A H interstitial defect (H_i) in LT-TiPtGe was studied in r²SCAN (remark: in a cell of 12 atoms), where its volume occupied by a single inserted H atom equals 2.2 Å^3.
A H interstitial defect (H_i) in ordered Mg0.25Cd0.75Te (No. 121) was studied in r²SCAN, where its volume occupied by a single inserted H atom equals 16.7 Å^3 and its change in total magnetic moment of the cell on adding one H atom equals 0.99 Bohr magnetons.
Within r²SCAN, a H interstitial defect (H_i) in Th3P4-type trizirconium tetranitride is found to have a volume occupied by a single inserted H atom of 3.1 Å^3 and a change in total magnetic moment of the cell on adding one H atom of 0.00 Bohr magnetons.
Interstitial H in In2Al4O9 (P-3c1) was studied in r²SCAN, where its volume occupied by a single inserted H atom equals 8.2 Å^3 and its change in total magnetic moment of the cell on adding one H atom equals 0.00 Bohr magnetons.
A H interstitial defect (H_i) in LiAlSnSiN4 (No. 82) was studied in r²SCAN, where its volume occupied by a single inserted H atom equals 9.1 Å^3 and its change in total magnetic moment of the cell on adding one H atom equals 0.00 Bohr magnetons.
A H interstitial defect (H_i) in MgIn2N2 (No. 166) was studied in r²SCAN, where its volume occupied by a single inserted H atom equals 7.9 Å^3 and its change in total magnetic moment of the cell on adding one H atom equals 0.00 Bohr magnetons.